Calculated properties

* YInTi2O7 (space group Imma, No. 74): r2SCAN-L calculated band-gap energy 1.66 eV
* PbCdSSe (space group Cm): r2SCAN directionally averaged hole effective mass (harmonic mean) 0.320 m0
* CaPdGe (space group P21/c): MACE-MPA-0 (machine-learned potential) frequency of the lowest Γ-point optical mode (negative values denote imaginary frequencies) 53.17 cm^-1
* Sn3SeTe2 (space group I4/mmm), +0.5% uniaxial strain along [001]: PBEsol V/N 29.7 Å3/atom
* Rb2Al2BiAsH2 (space group Pm, No. 6), uniaxially strained by -1.6% along [010]: PET-MAD-S 1.6+D3(BJ) (machine-learned potential) energy relative to the unstrained structure 1.232 meV per atom, uniaxial stress σ (positive in tension) -0.959 GPa
* TiNbN (space group P4/nmm): optB86b-vdW DOS near EF (about ±0.2 eV) 0.529 states/eV per atom
* PdNiInSn (space group P4mm): SCAN calculated band-gap energy 0.00 eV
* Ir4CoAl5 (space group P4/mmm, No. 123), ε_biax = +2.4% in the (001) plane: PBEsol power reflection coefficient at 589 nm 50.69 %, RI at 589 nm 2.642, k at 589 nm 2.858, RI at 193 nm 2.661, k at 193 nm 1.772
* cinnabar-type HgSe (space group P3221), +3.6% shear strain between [11-20] and [1-100]: GW (G0W0 from HSE06) calculated band-gap energy 1.70 eV; vs experimental value: unstrained HgSe (F-43m): band gap 0.0 eV (zero-gap material)
* CsCuTlBi (space group R3m): MGGAC DOS near EF (about ±0.2 eV) 0.156 states/eV per atom, average Fermi velocity 3.580 10⁵ m/s
* Pb2Hg3Te5 (space group I-4m2, No. 119): PBEsol (remark: doubtful: the gap is so narrow that the bands may be inverted) directionally averaged hole effective mass (harmonic mean) 0.369 m0
* Hg2Cd2S2TeSe (space group P4/mmm, No. 123): PET-MAD-S 1.6 (machine-learned potential) frequency of the lowest Γ-point optical mode (negative values denote imaginary frequencies) -27.68 cm^-1
* Ag2Co2TeO6 (space group C2/m, No. 12): r2SCAN magnetic moment per atom 0.55 μB/atom
* BeZnTe2 (space group Pm, No. 6), Pm site ordering, fraction of unlike pairs = 50%: r2SCAN V/N 25.5 Å3/atom
* Pu2Au2In (space group P4/mbm, No. 127): r2SCAN (remark: not the ground state) heat of formation -0.68 eV per atom
* Ta6CuC3S6 (space group C2/m): LDA (remark: doubtful: it includes the strain energy of another functional's geometry) heat of formation -1.01 eV per atom